Computed values

Within r2SCAN+D3(BJ), alpha-Ti₃AlC₂ (biaxial ε∥ = -1%, (112̄0) plane) is found to have an electronic density of states near the Fermi level (within about 0.4 eV) of 0.288 states/eV per atom, a total energy per atom referenced to zero strain of 3.202 meV per atom and an average in-plane normal stress (+ tensile, − compressive) of -4.172 GPa.